At the r2SCAN level, Np3FeK2O12 (space group C2/m, no. 12) shows a magnetic moment on the iron atom of 3.84 μ_B.
At the r2SCAN level, Au9Pd4Sc11 (space group Cmmm, no. 65) shows a mean atomic volume of 18.8 Å3/atom.
At the r2SCAN+U level, MnNaRb2F6 (space group I4/mmm, no. 139) shows a CBM effective mass of 5.40 m0.
According to r2SCAN, Ti2Al5NaO12 (space group Pbam, no. 55) has a second-order elastic constant C44 of 91.5 GPa, a second-order elastic constant C55 of 109 GPa and a second-order elastic constant C66 of 95.0 GPa.